Simulation summary

With r2SCAN+rVV10, we obtain for a cubic Pt(111)/rhombohedral Bi(0001) junction, lattice match 4 an ideal work of separation of 1.72 J m-2, a shortest nearest-neighbour distance across the interface of 2.64 angstrom and a contact potential Vc of 1.75 eV.
With r2SCAN+rVV10, we obtain for a tetragonal AgGaTe2(101)/rhombohedral Bi2Te3(0001) junction an ideal work of separation of 0.224 J m-2, a shortest nearest-neighbour distance across the interface of 2.97 angstrom and a potential step due to the interface dipole of 0.181 eV.
With r2SCAN+rVV10, we obtain for a triclinic Mg2V2O7(010)/monoclinic Y2MoO6(110) junction an ideal work of separation of 0.481 J m-2, a shortest nearest-neighbour distance across the interface of 2.05 angstrom and a potential step due to the interface dipole of -0.226 eV.
Calculations on a cubic InP(110)/orthorhombic BaTiO3(100) junction, lattice match 2 with r2SCAN+rVV10 yield an ideal work of separation of 0.759 J m-2, a shortest nearest-neighbour distance across the interface of 2.25 angstrom and a potential step due to the interface dipole of 0.141 eV.